amorphous In-Zn oxide (In:Zn = 1:5), Zn atom (bonded to 4 O at 1.94 to 2.08 Å), defect-free, quenched sample 3
functional: LAK on r²SCAN geometries
remark: such values missed their lab check; a learned potential made the glass
⁶⁷Zn quadrupolar coupling constant C_Q: 23.8 MHz

amorphous indium-zinc oxide (1:2 In:Zn), Zn atom (bonded to 4 O; 3.16 Å from the defect) at an O vacancy holding one H (charge +1; as H on metal; the missing O was bonded to 4 Zn; nearest metals Zn at 1.9 Å, Zn at 1.9 Å, Zn at 2.4 Å, Zn at 3.1 Å and Zn at 3.2 Å)
functional: r2SCAN meta-GGA
remark: such values missed their lab check; a learned potential made the glass
⁶⁷Zn quadrupolar coupling constant C_Q: -22.1 MHz
electric-field-gradient (EFG) asymmetry η: 0.17

amorphous Ga-Zn oxide (Ga:Zn = 1:2), Zn atom (bonded to 4 O; 3.84 Å from the defect) at interstitial H (charge +1; as a hydroxyl; nearest metals Zn at 2.4 Å, Zn at 2.5 Å, Zn at 2.6 Å, Zn at 3.2 Å and Zn at 3.2 Å)
functional: r2SCAN meta-GGA
remark: such values missed their lab check; a learned potential made the glass
⁶⁷Zn quadrupolar coupling constant C_Q: 32.5 MHz
electric-field-gradient (EFG) asymmetry η: 0.25

amorphous indium-zinc oxide (1:3 In:Zn), Zn atom (neighbours O at 1.98, 1.99 and 2.08 Å; H at 1.58 Å; nearest metal Zn at 3.00 Å; 1.58 Å from the defect) at an O vacancy holding one H (charge -1; as H on metal; the missing O was bonded to 2 In and 2 Zn; nearest metals Zn at 2.1 Å, In at 2.2 Å, In at 2.3 Å, Zn at 2.8 Å and Zn at 3.0 Å)
functional: LAK on r²SCAN geometries
remark: such values missed their lab check; a learned potential made the glass; it may ionize in a larger cell; metals trap two of the electrons, and in HSE06 such forms are almost never as stable as charge +1
⁶⁷Zn quadrupolar coupling constant C_Q: -24.5 MHz
electric-field-gradient (EFG) asymmetry η: 0.53

amorphous gallium-zinc oxide (1:5 Ga:Zn), Zn atom (bonded to 4 O; 2.99 Å from the defect) at interstitial H (charge -1; as H on metal; nearest metals Zn at 1.6 Å, Zn at 1.7 Å, Zn at 2.4 Å, Zn at 2.4 Å and Zn at 3.0 Å)
functional: LAK on r²SCAN geometries
remark: such values missed their lab check; a learned potential made the glass; usually not the lowest form at this charge
⁶⁷Zn quadrupolar coupling constant C_Q: 27.7 MHz

amorphous gallium-zinc oxide (1:1 Ga:Zn), Zn atom (bonded to 4 O; 2.87 Å from the defect) at interstitial H (charge -1; as a hydroxyl; nearest metals Zn at 2.3 Å, Zn at 2.5 Å, Zn at 2.6 Å, Zn at 2.6 Å and Ga at 2.8 Å)
functional: LAK on r²SCAN geometries
remark: such values missed their lab check; a learned potential made the glass; metals trap two of the electrons
⁶⁷Zn quadrupolar coupling constant C_Q: 10.0 MHz

amorphous InGaZnO_x (In/Ga/Zn molar ratio 1/3/6), Zn atom (with a share of the trapped electrons; neighbours O at 1.99, 2.04 and 2.09 Å; nearest metal Ga at 2.36 Å; 4.92 Å from the defect) at interstitial H (charge -1; as a hydroxyl; nearest metals Zn at 2.4 Å, Ga at 2.4 Å, Ga at 2.6 Å, Ga at 2.8 Å and Zn at 3.1 Å)
functional: r2SCAN meta-GGA
remark: such values missed their lab check; a learned potential made the glass; metals trap two of the electrons, and in HSE06 such forms are almost never as stable as charge +1
⁶⁷Zn quadrupolar coupling constant C_Q: 30.6 MHz
electric-field-gradient (EFG) asymmetry η: 0.50

amorphous gallium-zinc oxide (2:1 Ga:Zn), Zn atom (bonded to 4 O; to 3 O without the defect; 3.80 Å from the defect) at interstitial H (charge -1; as a hydroxyl; nearest metals Ga at 2.4 Å, Ga at 2.4 Å, Ga at 2.7 Å, Zn at 2.8 Å and Ga at 3.1 Å)
functional: r2SCAN meta-GGA
remark: such values missed their lab check; a learned potential made the glass; metals trap two of the electrons; includes a lasting rearrangement of the glass
⁶⁷Zn quadrupolar coupling constant C_Q: 19.7 MHz
electric-field-gradient (EFG) asymmetry η: 0.35

amorphous In-Ga-Zn oxide (In:Ga:Zn = 2:1:3), Zn atom (bonded to 4 O; 3.72 Å from the defect) (the lower in coupling of 2 such) at an O vacancy (charge +2; the missing O was bonded to 2 In and 2 Zn; nearest metals In at 2.3 Å, In at 2.6 Å, Zn at 2.7 Å, Zn at 3.0 Å and Zn at 3.1 Å)
functional: LAK on r²SCAN geometries
remark: such values missed their lab check; a learned potential made the glass
⁶⁷Zn quadrupolar coupling constant C_Q: -23.7 MHz

amorphous InGaZnO4 of low density (4.75 g/cm³), Zn atom (with a share of the trapped electrons; neighbours O at 1.97, 2.06 and 2.10 Å; nearest metal Ga at 2.45 Å; 2.72 Å from the defect) at interstitial H (charge -1; as a hydroxyl; nearest metals Zn at 2.6 Å, Zn at 2.7 Å, In at 3.0 Å, Ga at 3.5 Å and In at 3.8 Å)
functional: HSE06 on r²SCAN geometries
remark: such values missed their lab check; a learned potential made the glass; the structure isn't a minimum in HSE06; metals trap two of the electrons, and in HSE06 such forms are almost never as stable as charge +1; includes a lasting rearrangement of the glass
⁶⁷Zn quadrupolar coupling constant C_Q: 25.0 MHz
electric-field-gradient (EFG) asymmetry η: 0.77

amorphous In-Zn oxide (In:Zn = 2:1), Zn atom (bonded to 5 O; 3.94 Å from the defect) at an O vacancy with one H 4.4 Å away (charge -1; as H on metal; the missing O was bonded to 2 In and 2 Zn; the metals nearest to the vacant site are In at 1.8 Å, In at 2.0 Å, Zn at 2.2 Å, Zn at 3.2 Å and In at 3.5 Å)
functional: r2SCAN meta-GGA
remark: such values missed their lab check; a learned potential made the glass; the structure isn't a minimum in HSE06; it may ionize in a larger cell; metals trap two of the electrons, and in HSE06 such forms are almost never as stable as charge +1
⁶⁷Zn quadrupolar coupling constant C_Q: -19.7 MHz
electric-field-gradient (EFG) asymmetry η: 0.11